CeZrIn6 in P4/mmm, (112) surface; PBEsol; E_vac − EF: 3.96 eV
tantalum monosulfide (TaS) in P-6m2, No. 187; r2SCAN+rVV10; net magnetization: 0.00 μB per atom
FeCo5 in P-3m1, neutral Co vacancy, Co-rich; r²SCAN; formation enthalpy: 1.72 eV
HfFe8Se15(111) surface in P1, No. 1; r²SCAN; surface energy: 0.26 J m-2
CdLuCsTe3 in Cmcm, No. 63; r2SCAN+rVV10; crystal density: 6.16 g/cm^3; E_hull (compound itself excluded from the hull): -13 meV atom⁻¹; cohesive energy per atom: 3.61 eV/atom; vs experiment: density 6.106 g/cm³ (orthorhombic, X-ray density)
Cu7PbSr8F32 in Immm, No. 71; r2SCANh; average volume per atom: 14.5 Å³/atom
Na2Ti2Si2O9 in Pbcn; r2SCAN+U; crystal density: 3.44 g/cm^3; E_hull (compound itself excluded from the hull): -26 meV atom⁻¹; vs experiment: density 3.43 g/cm³ (lorenzenite)
(NH4)2C4O6N8·2H2O in P-1, No. 2; r2SCAN+rVV10; modulus of elasticity in shear: 7 GPa; Young's modulus E: 18 GPa
GaSc4Te in Pnma, No. 62; r2SCAN+rVV10; formation energy per atom: -0.75 eV/atom
Mo8ZnCa7O32 in P1, No. 1, spin polarisation off; r2SCANh; theoretical bandgap energy: 4.42 eV
Ru4CeSb12 in Im-3, No. 204; r²SCAN; formation energy per atom: -0.40 eV/atom
Ruddlesden-Popper dibarium stannate(001) surface; r²SCAN; electron affinity (semilocal DFT): 0.59 eV; semilocal ionization energy: 4.02 eV